First-principles data

compound; space group; theory; remark; net magnetic moment [μB/atom]
Ba5V4NiO15; Cmmm; r2SCAN; -; 0.2
Fe₂Pd₈Co; C2/m; r2SCAN; -; 1.0
Mn₇Ni; Pmmm; BEEF-vdW; doubtful; 0.2
Ir₂RhCo₄Ni; P4/mmm; vdW-DF-C09; -; 0.5